Computed values

Fe2Co4SiAs (space group #123); r²SCAN; shear modulus μ: 95 GPa; Young's modulus: 245 GPa
Rh2Au2Hg2Cd3 (space group #65); GGA-PBEsol; ΔHf: -0.1 eV atom⁻¹
NiMnO2 (space group #166), element: Mn; PBEsol+U+V (U and V by linear response); highest PBEsol+U+V on-site magnetic moment: 4.22 Bohr magnetons
Zr2Ti2C3As (space group P63/mmc); r²SCAN; average volume per atom: 13 Å³/atom
Rh2In2Sn (space group P-4c2); r²SCAN; magnetic moment per atom: 0.0 μ_B/atom
Sm2FeRh5B2 (space group P4/mbm), (311) surface; r²SCAN; γ_surf: 1.6 J/m^2
Y12BiTa3O28 (space group #3); r2SCANh; magnetic moment per atom: 0.0 μ_B/atom
Mg2HfSe4 (space group #91); r2SCAN+rVV10; ΔHf: -1.5 eV atom⁻¹
KSr2YTe4 (space group #65); r2SCAN+rVV10; magnetic moment per atom: 0.0 μ_B/atom
MgCdAs4 (space group #22); r²SCAN; crystal density: 4.86 g/cc; decomposition energy (negative if stable): 25 meV atom⁻¹; cohesive energy Ec: 2.66 eV atom⁻¹
bcc elemental silver; r2SCAN+rVV10; crystal density: 10.49 g/cc; decomposition energy (negative if stable): 36 meV atom⁻¹; cohesive energy Ec: 3.13 eV atom⁻¹; density of states at the Fermi energy: 0.27 per eV per atom [experimental value: Ag (Fm-3m): density = 10524 kg/m³ (293 K), cohesive energy = 2.95 eV per atom (0 K)]
Sc6Zr2C7 (space group #225); HSE; theoretical VBM–CBM gap: 0.0 eV
Hf5ZrZn6 (space group #65); r²SCAN; crystal density: 10.73 g/cc; decomposition energy (negative if stable): 17 meV atom⁻¹; cohesive energy Ec: 4.11 eV atom⁻¹; density of states at the Fermi energy: 0.21 per eV per atom
Ag2InAlO4 (space group #164); a fit to the RPA's screening (on r2SCAN's bands); screening parameter: 1.39 Å⁻¹
OsAlSb (space group #64); r2SCAN+rVV10; shear modulus μ: 55 GPa; Young's modulus: 145 GPa
Y5AgCdBi (space group #69); r²SCAN; K0: 57 GPa
La3Al5SiO14 (space group #143); r2SCAN+U, at the ground state's structure; Ce(III) 5d level depth below EC (est.): 0.60 eV
KBaHfNbO6 (space group #216); r²SCAN; K0: 181 GPa
TiP-type zirconium monoarsenide(10-10) surface; r²SCAN; work function: 4.1 eV
Cs2GaTaSe4S (space group C2); r2SCAN+rVV10; magnetic moment per atom: 0.0 μ_B/atom
TiBeSi (space group P63/mmc), (10-13) surface; r²SCAN; γ_surf: 2.1 J/m^2
Ni5Nb3O12 (space group #146); r²SCAN; crystal density: 6.00 g/cc; decomposition energy (negative if stable): 86 meV atom⁻¹; cohesive energy Ec: 5.82 eV atom⁻¹; density of states at the Fermi energy: 0.23 per eV per atom
Ti3Zn2N2 (space group P-3m1), (01-13) surface; r²SCAN; γ_surf: 1.5 J/m^2
SrYMgTaO6 (space group Pc); r²SCAN; magnetic moment per atom: 0.0 μ_B/atom
AuAlI4 (space group #82); HSE; theoretical VBM–CBM gap: 3.5 eV
InBF4 (space group Pnma); r²SCAN; r2SCAN high-frequency relative permittivity: 2.49
(As4S5)(S8)3 (space group #1); r2SCAN+rVV10; theoretical VBM–CBM gap: 2.5 eV
Sr2RuTaO6 (space group #14); r²SCAN; shear modulus μ: 75 GPa; Young's modulus: 199 GPa
Mn2Fe6AuN9 (space group R-3m), (0001) surface, slab: large; r²SCAN; r2SCAN Ead(COOH): -1.52 eV; r2SCAN Ead(HCOO): -1.74 eV; r2SCAN adsorption energy difference (COOH minus HCOO): 0.22 eV
Sr8Ti7SiO24 (space group Pm-3m), (310) surface; r²SCAN; γ_surf: 1.3 J/m^2
InSn2S6 (space group #164); r2SCAN+rVV10 (remark: the magnetic order is undecided); magnetic moment per atom: 0.1 μ_B/atom
B2AsP (space group #156), H interstitial (H_i); the study of a defect (r2SCAN+rVV10, against HSE06's band edges); defect formation energy (DFE) with EF at the center of the band gap, under defect-favoring growth conditions: 2.91 eV